Computed values

compound & space group & system & functional & isomer shift against InSb (Sb) [mm/s] & quadrupole coupling (Sb) [mm/s] & field gradient Vzz (Sb) [×10²¹ V/m²] & field gradient's asymmetry (Sb) \\
\hline
Sr2Ca2Sb2O & I4/mmm & 121Sb Mössbauer spectrum & r2SCAN+rVV10 & 1.79 & -0.15 & 0.35 & 0.00 \\
Rb2K2CdSb2 & R-3m & 121Sb Mössbauer spectrum & r2SCAN+rVV10 & 0.60 & -7.27 & 16.6 & 0.00 \\